DFT results

With r2SCAN+rVV10, we obtain for O-deficient orthorhombic Pca2_1 Hf0.75Zr0.25O2 with uncompensated vacancies on 1.56% of the O sites (stress-free, one Hf24Zr8O63 SQS, monodomain, 1 = long axis, 3 = polarization direction with fluorite as the nonpolar reference) (remark: not checked against measurements) an elastic constant C44 of 95 GPa, an elastic constant C55 of 97 GPa and an elastic constant C66 of 138 GPa.
With r2SCAN-D4//ωB97X-D3(BJ), we obtain for the gas-phase dissociative electron attachment e⁻ + InMe2(OiPr) → InMe(OiPr) + CH3⁻ (remark: not checked against measurements) a thermochemical threshold energy at 0 K of 2.45 eV.